First-principles data

At the HSE06 level, RuCu [I41/amd] (remark: doubtful: it includes the strain energy of another functional's geometry) shows a ΔE_f of 0.3 eV atom⁻¹.